LDA gives a nitrogen atom occupying an oxygen lattice site (next to 1 Hf and 1 Sn) in HfSnO4 (space group #51) (doped with 12.5% nitrogen) a computed electronic gap between occupied and empty levels of 0.299 eV.
HSE predicts that ordered Sn0.0625Ge0.9375 (space group #156) (remark: doubtful: the step to a band edge, which was taken from another method's bands, may not hold here) has a computed electronic gap between occupied and empty levels of 0.000 eV.
GGA-PBE predicts that neutral interstitial hydrogen in ordered Mg0.5Zn0.5Al2O4 (space group #216) (28 atoms/cell) has a computed electronic gap between occupied and empty levels of 0.905 eV.
GGA-PBE gives ordered Cd0.25Zn0.75O (space group #160) a computed electronic gap between occupied and empty levels of 0.146 eV.
revPBE gives cubic Ag2O a computed electronic gap between occupied and empty levels of 0.072 eV.
WC gives ordered In0.4Ga0.2Al0.4Sb (space group #44) a computed electronic gap between occupied and empty levels of 0.177 eV.
revTPSS gives the neutral barium self-interstitial in Ba3Si4 (space group #136) (28 atoms/cell) a computed electronic gap between occupied and empty levels of 0.000 eV.
LDA predicts that a silver atom occupying a magnesium lattice site in T2-MgAl2C2 (1 out of 9) has a computed electronic gap between occupied and empty levels of 0.000 eV.